Calculated properties

Formula & Symmetry & Case & measured & Functional & Calculated E_gap [eV] \\
\hline
tetragonal GeTiZr & I4/mmm & - & - & r2SCAN+rVV10 & 0.00 \\
tetragonal AlN & P4_2/mnm & +1.5% uniaxial strain along [110] & unstrained AlN (wurtzite, P63mc): band gap = 6.23 eV (direct) & PBEsol & 3.69 \\
rhombohedral Ge2LaRu & R-3m & - & - & HSE06 & 0.00 \\
tetragonal RhTi5 & P4/mmm & - & - & HISS+SOC & 0.00 \\